DFT results

crystal & symmetry & theory & result \\
\hline
KHSeO3 & P-1 & r²SCAN & elastic tensor component C24 -4.2 GPa; elastic tensor component C25 0.9 GPa; elastic tensor component C26 -3.1 GPa; elastic tensor component C34 -0.3 GPa; elastic tensor component C35 4.5 GPa; elastic tensor component C36 0.4 GPa \\
Ca3Cr3(PO4)4 & P-1 & r²SCAN+U & elastic tensor component C44 38.1 GPa; elastic tensor component C55 40.8 GPa; elastic tensor component C66 41.7 GPa; elastic tensor component C14 2.0 GPa; elastic tensor component C15 -2.8 GPa; elastic tensor component C16 -26.7 GPa \\
TaPdAu intermetallic & Imm2 & r²SCAN & elastic tensor component C11 290 GPa; elastic tensor component C12 212 GPa; elastic tensor component C13 125 GPa; elastic tensor component C22 297 GPa; elastic tensor component C23 174 GPa; elastic tensor component C33 376 GPa \\
Ca2Au4Zn5 intermetallic & Fmmm & r²SCAN & elastic tensor component C44 23.9 GPa; elastic tensor component C55 36.4 GPa; elastic tensor component C66 31.2 GPa \\
Rb3Cd2Cl2F5 & I4/mmm & r²SCAN & elastic tensor component C11 80.5 GPa; elastic tensor component C12 30.8 GPa; elastic tensor component C13 15.1 GPa; elastic tensor component C33 55.1 GPa; elastic tensor component C44 9.4 GPa; elastic tensor component C66 25.7 GPa \\
CoAs2 (cobalt arsenide) & Pnnm & r²SCAN & elastic tensor component C11 286 GPa; elastic tensor component C12 61.2 GPa; elastic tensor component C13 125 GPa; elastic tensor component C22 346 GPa; elastic tensor component C23 55.3 GPa; elastic tensor component C33 183 GPa \\
ZrCuGeP & P4/nmm & r²SCAN & elastic tensor component C11 270 GPa; elastic tensor component C12 77.2 GPa; elastic tensor component C13 84.3 GPa; elastic tensor component C33 216 GPa; elastic tensor component C44 86.8 GPa; elastic tensor component C66 109 GPa \\
Zr6IrBi2 intermetallic & P-62m & r²SCAN & elastic tensor component C11 195 GPa; elastic tensor component C12 91.1 GPa; elastic tensor component C13 76.5 GPa; elastic tensor component C33 183 GPa; elastic tensor component C44 75.1 GPa \\
hexagonal ZnTe & P63mc & r²SCAN+rVV10 & elastic tensor component C11 87.4 GPa; elastic tensor component C12 38.7 GPa; elastic tensor component C13 27.6 GPa; elastic tensor component C33 105 GPa; elastic tensor component C44 20.2 GPa \\
Ca2Ir4GeAs3 & P-4m2 & r²SCAN & elastic tensor component C11 204 GPa; elastic tensor component C12 117 GPa; elastic tensor component C13 123 GPa; elastic tensor component C33 245 GPa; elastic tensor component C44 53.9 GPa; elastic tensor component C66 56.9 GPa \\
Eu2In & Pnma & r²SCAN & elastic tensor component C11 35.4 GPa; elastic tensor component C12 17.6 GPa; elastic tensor component C13 11.0 GPa; elastic tensor component C22 54.0 GPa; elastic tensor component C23 20.8 GPa; elastic tensor component C33 50.3 GPa \\
Pd4Pt2Ag intermetallic & R-3m & r²SCAN & elastic tensor component C11 293 GPa; elastic tensor component C12 145 GPa; elastic tensor component C13 138 GPa; elastic tensor component C33 289 GPa; elastic tensor component C44 44.0 GPa; elastic tensor component C14 22.1 GPa \\
Pr2OSe2 & P21/c & r²SCAN & elastic tensor component C44 39.2 GPa; elastic tensor component C55 31.0 GPa; elastic tensor component C66 44.7 GPa; elastic tensor component C15 -9.5 GPa; elastic tensor component C25 -3.5 GPa; elastic tensor component C35 -6.3 GPa \\
EuScO3 (europium scandium oxide) & Pnma & r²SCAN & elastic tensor component C44 91.6 GPa; elastic tensor component C55 78.6 GPa; elastic tensor component C66 96.9 GPa \\
Bi2Sn2Se5 & P-3m1 & r²SCAN+rVV10 & elastic tensor component C11 87.0 GPa; elastic tensor component C12 24.7 GPa; elastic tensor component C13 25.0 GPa; elastic tensor component C33 46.1 GPa; elastic tensor component C44 26.2 GPa; elastic tensor component C14 -12.7 GPa \\
HfGe (hafnium germanide) & Cmcm & r²SCAN & elastic tensor component C44 39.6 GPa; elastic tensor component C55 140 GPa; elastic tensor component C66 55.7 GPa \\
MgAlF5 (magnesium aluminum fluoride) & C2/c & r²SCAN & elastic tensor component C46 9.3 GPa \\
VCrNiIr intermetallic & Pmmm & r²SCAN & elastic tensor component C44 167 GPa; elastic tensor component C55 140 GPa; elastic tensor component C66 158 GPa \\
Na2B12H12 & P21/c & r²SCAN & elastic tensor component C11 16.4 GPa; elastic tensor component C12 7.9 GPa; elastic tensor component C13 4.7 GPa; elastic tensor component C22 27.3 GPa; elastic tensor component C23 14.8 GPa; elastic tensor component C33 37.8 GPa \\
Ca5Pt4 intermetallic & C2/m & r²SCAN & elastic tensor component C46 2.5 GPa \\
Na2PbP2O7 & P-1 & r²SCAN & elastic tensor component C11 74.2 GPa; elastic tensor component C12 21.6 GPa; elastic tensor component C13 24.2 GPa; elastic tensor component C22 91.1 GPa; elastic tensor component C23 34.1 GPa; elastic tensor component C33 76.0 GPa \\
HgC2NH2I2 & P-1 & r²SCAN+rVV10 & elastic tensor component C11 14.8 GPa; elastic tensor component C12 7.6 GPa; elastic tensor component C13 6.7 GPa; elastic tensor component C22 20.8 GPa; elastic tensor component C23 3.9 GPa; elastic tensor component C33 20.9 GPa \\
α-Mn3O4 & - & r²SCAN+U & elastic tensor component C11 271 GPa; elastic tensor component C12 84.5 GPa; elastic tensor component C13 106 GPa; elastic tensor component C33 169 GPa; elastic tensor component C44 53.9 GPa; elastic tensor component C66 24.8 GPa \\
CaY2O2 & I4/mmm & r²SCAN+rVV10 & elastic tensor component C11 108 GPa; elastic tensor component C12 24.5 GPa; elastic tensor component C13 20.0 GPa; elastic tensor component C33 63.0 GPa; elastic tensor component C44 13.2 GPa; elastic tensor component C66 49.0 GPa \\